First-principles data

AgCr2BiF8 [I422] by M06-2X => calculated bandgap energy 6.59 eV